Calculated properties

## the reaction CH2CHC(O)CHCCHC* → CHCHC(O)CHCCHC* + H* on Ru(0001)
rev-vdW-DF2 results
remark: this method missed its lab check
E$_a$ from the adsorbed reactant: 0.38 eV

## BHCl(a) → BCl(a) + H(a) on the Mo(321) facet
optB88-vdW//rev-vdW-DF2 results
remark: the same calculation in rev-vdW-DF2 missed its lab check
E$_a$ from the adsorbed reactant: 0.32 eV